Calculated properties

Within r2SCAN+rVV10, the etch step (*Si)2(*SiH)SiH + H2O(g) + H2O(g) → (*Si)(*SiH)SiH(OH) + *SiH + H2O(g) (H2O breaking the Si-Si back bond, with a second H2O as the proton's relay) on dimer-reconstructed Si(100)-(2×1) surface with each dimer atom capped by one H (1.18 nm² cell) (remark: not checked against measurements) is found to have a co-adsorption energy of both molecules before reaction (negative if bound) of -0.66 eV, a reaction energy (from the separated reactants to the separated products) of -0.06 eV, a reaction energy (from the separated reactants to the adsorbed products, before desorption) of -0.47 eV and a desorption energy of the gaseous product of 0.40 eV.
Within HSE06-D3(BJ)//r2SCAN+rVV10, the etch step (*O)3SiCl + HCl(g) + H2O(g) → (*O)2SiCl2 + *OH + H2O(g) (HCl breaking the Si-O back bond, with H2O as the proton's relay) on amorphous SiO2 with 4.1 OH per nm² (at the Si that starts bonded to O at 1.60, O at 1.62, O at 1.64 and Cl at 2.04 Å, whose 1.64 Å bond breaks, 1.45 nm² cell) (remark: not checked against measurements; one patch of a glass that a learned potential made; one site of one small amorphous model; the reference surface relaxed to a lower form; the surface is metastable, as it has a lower form) is found to have a co-adsorption energy of both molecules before reaction (negative if bound) of -1.04 eV, a reaction energy (from the separated reactants to the separated products) of -0.92 eV, a reaction energy (from the separated reactants to the separated products, at the best site found) of -0.98 eV, a reaction energy (from the separated reactants to the adsorbed products, before desorption) of -1.69 eV and a desorption energy of the gaseous product of 0.77 eV.
The etch step (*N)SiF3 + HF(g) + NH3(g) → *NH + NH3(g) + SiF4(g) (HF breaking the last Si-N back bond, with NH3 as the proton's relay; once the site has reacted with 2 HF; the site also has a dative bond to *NH2) on amorphous Si3N4 with 4.3 NH2 and 4.3 NH per nm² (at the Si that starts bonded to F at 1.61, F at 1.61, F at 1.63, N at 1.73 and N at 2.15 Å, whose 1.73 Å bond breaks, 1.16 nm² cell) was studied in HSE06-D3(BJ)//r2SCAN+rVV10 (remark: not checked against measurements; one patch of a glass that a learned potential made; one site of one small amorphous model; the surface is metastable, as it has a lower form), where its co-adsorption energy of both molecules before reaction (negative if bound) equals -1.32 eV.
Within r2SCAN+rVV10, the etch step (*Ge)GeF3 + HF(g) + NH3(g) → *GeH + GeF4(g) + NH3(g) (HF breaking the last Ge-Ge back bond, with NH3 as the proton's relay; once the site has reacted with 2 HF) on Ge(110), with one H on each top Ge atom (1.36 nm² cell) (remark: not checked against measurements) is found to have a co-adsorption energy of both molecules before reaction (negative if bound) of -1.06 eV, a reaction energy (from the separated reactants to the separated products) of -0.34 eV, a reaction energy (from the separated reactants to the adsorbed products, before desorption) of -0.83 eV and a desorption energy of both gaseous products of 0.49 eV.